Simulation summary

With r2SCAN, we obtain for As substituting for Si at the Σ3 (111)[1-10] symmetric tilt grain boundary in diamond-cubic Si (charge +1, one solute atom per 1.16 nm²) (remark: not checked against measurements; no finite-size charge correction) an energy change on moving the solute from a substitutional site in bulk Si to the most stable segregation site of -0.02 eV.